DFT results

Within GGA-PBEsol, CoAlO3 (R-3, #148) (pressure: 3 GPa) (remark: without LO-TO splitting) is found to have a highest optical phonon frequency at Γ of 734 cm^-1.